Calculated properties

According to PBEsol on r²SCAN geometries, dissolved K in Pd2Si (P-62m) (rich limits set by the pure elements or spontaneous vacancies, ignoring other compounds) (remark: the same calculation in r2SCAN missed its lab check; this route is in doubt) has a Pd-rich equilibrium activation enthalpy of diffusion via V_Pd, with its most stable site as the zero of energy of 3.64 eV and a Q (V_Pd mechanism, equilibrium, Si-rich, from the most stable site) of 1.42 eV.